Crystal; Symmetry; Theory; Result
Rb3Cd2MnF9; P-3m1; r2SCAN+U; "V_zz at the Cd nucleus -0.23 ×10²¹ V/m²; (V_xx − V_yy)/V_zz at the Cd site 0.05; V_zz at the Mn nucleus 0.20 ×10²¹ V/m²; (V_xx − V_yy)/V_zz at the Mn site 0.02; magnitude of the Mn quadrupole coupling constant 1.60 MHz; highest ν_NQR(Mn) 0.480 MHz"
Ni2PdGe2; Immm; r2SCAN; "average Ni Bader charge -0.02 e; average Pd Bader charge -0.29 e; average Ge Bader charge 0.16 e"
Cs3Sn2I9; P-3m1; r2SCAN+rVV10; "CIELAB lightness 42; CIE 1976 a* coordinate 0.00; colour coordinate b* -9; CIE 1976 a,b chroma 9"
CoAu2Sn6; P21/c; r2SCAN; magnitude of the Co spin magnetic moment with spin-orbit coupling 0.96 μ_B